formula	system	method	remark	shortest bond length Mo-Cl [Å]	longest bond length Mo-Cl [Å]	bond length Mo-O (to the surface) [Å]	height above the adsorbate-free surface's top heavy atom [Å]
amorphous SiO₂ with 4.1 OH groups/nm²	Mo atom (bonded to 5 Cl, and to O of the surface) of intact adsorbed MoCl5, coverage 0.69 per nm²	r2SCAN+rVV10	one small patch, and a learned potential made the glass; the surface is metastable, as it has a lower form	2.23	2.36	2.23	2.1